## diffusion of aluminum along the Σ3 (111)[1-10] symmetrical tilt grain boundary in face-centered cubic iridium
RPBE results
remark: the same calculation in r2SCAN missed its lab check
E(substitutional Al) − E(most stable Al state there): 0.00 eV
energy of substitutional Al paired with an Ir-site vacancy, relative to the lowest-energy Al state there: 1.17 eV